Calculated properties

## theta-TaN
WC results
density of states within about 0.4 eV of the Fermi level: 0.062 states/eV per atom

## BaSrCaLaTe4 (space group P2/m)
HSE12s results
bulk modulus: 40 GPa

## KNaPdSe$_2$ (space group No. 36), Ag$_\text{Pd}$, site fraction 1/6
HSE06 hybrid DFT results
remark: doubtful: it includes the strain energy of another functional's geometry
substitution energy: 1.39 eV

## Sr$_2$CaWN$_4$ (space group No. 31), Va$_\text{N}^{0}$ (site 1 of 3), cell size N$_{atoms}$ = 32
r²SCAN+rVV10 results
net spin moment of the cell: 1 μB

## (10$\bar{1}$0)-oriented Nb$_2$V$_3$Al surface (space group No. 194), 8.4 Å thick film
HSE06 hybrid DFT results
remark: doubtful: it includes the strain energy of another functional's geometry
surface energy: 2.55 J/m2

## InGa$_5$AlSb$_7$ (space group No. 8), Va$_\text{Sb}^{0}$ (site 7 of 7), cell size N$_{atoms}$ = 28
r2SCAN meta-GGA results
mean outward shift of the defect site's first shell of neighbours: -0.374 Å
largest shift of a host atom: 0.962 Å

## Sc$_5$Ir$_3$ (space group No. 193), Sc$_\text{Ir}^{0}$, scandium-rich, 32 atoms/cell
r2SCAN meta-GGA results
formation energy: 1.06 eV

## CdZn2Se3 (space group P3m1), (11-20) surface, 6.1 Å film
r2SCAN meta-GGA results
ionization energy: 5.94 eV

## Ge$_2$Si$_3$C$_2$ (space group No. 8), C$_\text{Ge}^{0}$ (site 1 of 4), 42-atom simulation cell, with respect to the elemental phases
r2SCAN meta-GGA results
formation energy: -1.43 eV

## CdHfTiO$_5$ (space group No. 36)
HSE06 hybrid DFT results
calculated band gap: 4.66 eV

## In$_6$NP$_4$As (space group No. 146)
HSE06 hybrid DFT results
calculated band gap: 0.45 eV

## Cr2Pd3Pt5 (space group Pm)
r2SCAN meta-GGA results
remark: not the ground state
formation energy: -0.19 eV/atom

## Ge<sub>2</sub>O<sub>8</sub>SnTi (space group No. 71)
HSE06 hybrid DFT results
formation energy: -2.07 eV/atom

## CuSn$_2$Sb$_3$ (space group No. 9), In$_\text{Sn}$ (site 2 of 2), site fraction 1/12
r²SCAN+SOC results
density of states within about 0.4 eV of the Fermi level: 0.172 states/eV per atom

## (11$\bar{2}$0)-oriented Ir$_3$Si$_2$ surface (space group No. 164), 4.0 Å thick film
r²SCAN+SOC results
density of states within about 0.2 eV of the Fermi level: 0.909 states/eV per atom

## (10$\bar{1}$0)-oriented Mn$_5$Rh surface (space group No. 189), 11.3 Å thick film
OFR2 results
density of states within about 0.2 eV of the Fermi level: 1.306 states/eV per atom